crystal, symmetry, method, result, observed
Y-Ni compound Y₃Ni₂, Cmmm, r2SCAN meta-GGA, mass density 5.57 g/cc; E_hull (compound itself excluded from the hull) 32 meV atom⁻¹; cohesion energy 4.61 eV atom⁻¹; density of states at the Fermi level 0.82 per eV per atom, "Y3Ni2 (P41212): density 5.52 g/cm³ (X-ray density, X-ray diffraction)"
potassium thallium chloride K₂TlCl₃, Immm, r2SCAN+rVV10, mass density 3.48 g/cc; E_hull (compound itself excluded from the hull) 13 meV atom⁻¹; cohesion energy 3.27 eV atom⁻¹, -
CaGeI₄, C2/m, HSE06 hybrid DFT, calculated min. direct gap 3.16 eV, -
chromium oxide Cr₇O₁₂, P312, r2SCAN+U, atomic volume 10 A^3/atom, -